Computed values

K3H2F in Immm, at 1.5 GPa
functional: r2SCAN
static dielectric constant: 5.8

K2PtS2 in Immm, +3% biaxial strain in the (010) plane
functional: PBEsol
static dielectric constant: 10.5

Mg2CdZnSe4 in R3m
functional: r2SCAN
static dielectric constant: 8.2

Ca2MgB2O6 in C2/m
functional: PBEsol
static dielectric constant: 15.3

strontium selenogallate in I422
functional: PBEsol
static dielectric constant: 11.9

Sr2MgSe3 in P-3m1
functional: PBEsol
static dielectric constant: 13.7

NaAgCdSnS4 in I-4
functional: r2SCAN
static dielectric constant: 8.2

ordered Cs2AgP0.5As0.5 in Amm2
functional: PBEsol
remark: doubtful
static dielectric constant: 13.2

Al6PSb5 in Pmm2
functional: PBEsol
remark: doubtful
static dielectric constant: 13.1

Be2ZnHgS4 in P-42m, -0.5% biaxial strain in the (001) plane
functional: PBEsol
static dielectric constant: 10.3

ordered Mg0.5Zn0.5TlF3 in Fm-3m
functional: r2SCAN
static dielectric constant: 16.4

titanium orthosilicate in Pnc2
functional: r2SCAN
static dielectric constant: 25.9
lab value: Ti0.5Si0.5O2 (alloy): static permittivity 23 (sol-gel film calcined at 600 C, 0.5 kHz to 13 MHz, approximate)

Sr3OS2 in P-3m1
functional: PBEsol
static dielectric constant: 17.0

NaSr2LaSe4 in P2/m
functional: PBEsol
static dielectric constant: 13.9

GaAlAs2 in Pmm2, on the lattice of GaAlP2
functional: PBEsol
remark: doubtful
static dielectric constant: 11.9

ordered Na0.25Li0.75Cl0.5I0.5 in C2
functional: PBEsol
static dielectric constant: 5.2

YWN3 in Pm
functional: PBEsol
remark: doubtful
static dielectric constant: 27.1

ordered Zn1.5Hg0.5WO4 in P1, -2.4% uniaxial strain along [001]
functional: PBEsol
static dielectric constant: 21.3

Al2TeSe4 in I4/m, -1% uniaxial strain along [110]
functional: PBEsol
static dielectric constant: 17.1

ordered Mg0.6Zn0.4Te in I-4m2, +1.5% uniaxial strain along [001]
functional: r2SCAN
static dielectric constant: 8.6

RaSr2Se3 in P-3m1, +2% biaxial strain in the (11-20) plane, other dimensions held
functional: r2SCAN
static dielectric constant: 12.3

AcSCl in F-43m, +1% biaxial strain in the (111) plane, other dimensions held
functional: PBEsol
static dielectric constant: 12.7

K2ZnPbO4 in P2/m
functional: PBEsol
remark: doubtful
static dielectric constant: 15.7

Ca3MgPSbI2 in Pm, on the lattice of Ca3MgPAsI2
functional: PBEsol
remark: doubtful
static dielectric constant: 13.0